First-principles data

formula  space group  functional  result
LaB6  Pm-3m  DFT-r2SCAN  interband ε2 (0.5 eV) 6.3; interband ε2 (0.75 eV) 1.4; interband ε2 (1 eV) 0.55; interband ε2 (1.25 eV) 0.30; interband ε2 (1.5 eV) 0.22; interband ε2 (2 eV) 1.1
Zr6FeS2  Pnnm, #58  DFT-r2SCAN  formation energy -0.9 eV/atom